{"compound": "ZnIn₂GeO₆", "space_group": "P6̄m2", "method": "MACE-MPA-0 (machine-learned potential)", "C44 [GPa]": 56.50}
{"compound": "Hg₃S₂Te", "space_group": "P3m1", "method": "r2SCAN", "C44 [GPa]": 10.46, "isotropic Poisson ratio (VRH)": 0.380, "isotropic aggregate V_P [km s⁻¹]": 2.973, "transverse sound velocity v_t of the polycrystalline aggregate [km s⁻¹]": 1.307, "elastic-constant Debye temperature T_D [K]": 142.9}